SrYGa8 (C2/m) by MACE-MPA-0 (machine-learned potential) (remark: doubtful: it relaxed to a cell whose proportions differ from the given one's by over 8%) -> minimum optical phonon frequency ω_min at the Γ point (imaginary modes negative) 34.62 cm-1
MgAs2O6 (P-31m) by MACE-MPA-0 (machine-learned potential) -> minimum optical phonon frequency ω_min at the Γ point (imaginary modes negative) 187.6 cm-1
Zr3Mo3Ge2Si (P-62m) by MACE-MPA-0 (machine-learned potential) -> minimum optical phonon frequency ω_min at the Γ point (imaginary modes negative) 113.0 cm-1
BeCu2SnTe4 (I-4) by PET-MAD-S 1.6 (machine-learned potential) -> minimum optical phonon frequency ω_min at the Γ point (imaginary modes negative) 58.37 cm-1